First-principles data

Formula & Symmetry & Case & Theory & Remark & Result \\
\hline
Sn$_{2}$AgCuSc$_{2}$S$_{6}$ & Cm & uniaxial [100] strain of +1% & DFT (r2SCAN) & - & longest distance from Cu to its first shell of neighbours 2.377 Å; mean transverse strain -0.167 % \\
CuBaAs$_{2}$ & Cmcm & - & DFT (r2SCAN) & - & longest distance from Cu to its first shell of neighbours 2.588 Å \\
Cu$_{5}$Au$_{3}$ & Cmmm & - & DFT (r2SCAN) & - & longest distance from Cu to its first shell of neighbours 2.767 Å \\
AuCuPd$_{2}$V$_{6}$ & Amm2 & uniaxial [001] strain of -2% & DFT (r2SCAN) & - & longest distance from Cu to its first shell of neighbours 3.133 Å; mean transverse strain 0.841 % \\
AgCuSrGeS$_{3}$Se & P1 & P = 2 GPa & DFT (PBEsol) & - & longest distance from Cu to its first shell of neighbours 2.409 Å; change in volume -3.775 % \\
orthorhombic copper metagermanate & - & biaxially strained by +1% in the (001) plane & r²SCAN+D3(BJ) & not the ground state & longest distance from Cu to its first shell of neighbours 1.938 Å; strain normal to the (001) plane -1.063 % \\
Cu$_{2}$SiS$_{3}$ & Cmc2$_{1}$ & biaxially strained by +1.5% in the (010) plane & DFT (r2SCAN) & - & longest distance from Cu to its first shell of neighbours 2.327 Å; strain normal to the (010) plane -1.167 % \\
copper germanium sulphide & Imm2 & uniaxial [010] strain of -1.5% & DFT (r2SCAN) & - & longest distance from Cu to its first shell of neighbours 2.295 Å; mean transverse strain 0.428 % \\
CuCrTe$_{4}$ & P2/m & biaxially strained by -3% in the (100) plane & DFT (r2SCAN) & - & longest distance from Cu to its first shell of neighbours 2.537 Å; strain normal to the (100) plane 1.945 % \\
Cu$_{2}$Pd & C2/m & uniaxial [100] strain of +2.4% & DFT (r2SCAN) & - & longest distance from Cu to its first shell of neighbours 2.681 Å; mean transverse strain -0.961 % \\
TiIrCu & Cmcm & - & DFT (PBEsol) & - & longest distance from Cu to its first shell of neighbours 3.227 Å \\
CuRh$_{2}$Ir$_{2}$ & Cm & P = 10 GPa & DFT (r2SCAN) & - & longest distance from Cu to its first shell of neighbours 2.658 Å; change in volume -3.118 % \\